Computed values

P4/mmm TaRu(101) on P63/mmc Cr2AlC(10-10) was studied in r2SCAN+rVV10, where its interface separation energy equals 3.26 J/m^2, its shortest film–substrate distance equals 2.10 Å and its work function difference (TaRu minus Cr2AlC) equals 0.17 eV.
Within r2SCAN+rVV10, NiF2(100)/KLuS2(10-11) is found to have an interface separation energy of 0.99 J/m^2, a shortest film–substrate distance of 2.10 Å and an interface dipole Δ of 1.64 eV.